Simulation summary

- AgGa3As2Te2 [P-4m2]: GGA-PBEsol heat of formation -0.24 eV/atom
- WRuCoPd [Pmmm]: DFT-LDA DOS within ~0.2 eV of E_F 0.766 states/eV per atom, ⟨v_F⟩ 2.992 10⁵ m/s, spin polarization near E_F -5.55 %, highest spin magnetic moment among all atomic sites 0.539 Bohr magnetons
- InGa2Al3As6 [P3m1], +3% biaxial strain in the (0001) plane: PBEsol+D3(BJ) strain energy 19.51 meV per atom, mean in-plane stress (negative in compression) 4.336 GPa
- KSnH [Ama2]: revTPSS (remark: doubtful: it includes the strain energy of another functional's geometry) heat of formation -0.20 eV/atom